r²SCAN+U gives Cu2FeAsO6 (space group P1) a stiffness coefficient c11 of 338 GPa, a stiffness coefficient c12 of 153 GPa, a stiffness coefficient c13 of 121 GPa, a stiffness coefficient c22 of 299 GPa, a stiffness coefficient c23 of 123 GPa and a stiffness coefficient c33 of 280 GPa.

r²SCAN predicts that InPdSm (space group P-62m) has a real part of the dielectric constant at a wavelength of 633 nm of 1.7 and an imaginary dielectric function ε2(633 nm) of 17.

r²SCAN gives Al5Au5La2 (space group Pmmm) an incompressibility of 110 GPa.

r²SCAN predicts that AsNiTa (space group Pnma) has a stiffness coefficient c44 of 92.4 GPa, a stiffness coefficient c55 of 72.4 GPa and a stiffness coefficient c66 of 75.1 GPa.

r²SCAN+rVV10 predicts that C15H10ClNO4S (space group P-1) has a mh* (18° from b) of 5.8 m_0 and a hole effective mass mh* at 18° from [100] of 19 m_0.

r²SCAN predicts that CuIr2Sc3 (space group Cmmm) has an E_f of -0.85 eV per atom.

r²SCAN gives AgF4MgNa (space group Imma) an E_f of -2.78 eV per atom.

r²SCAN gives Sr2Mg4InSn3 (space group P-4m2) a real part of the dielectric constant at a wavelength of 633 nm of 11 and an imaginary dielectric function ε2(633 nm) of 15.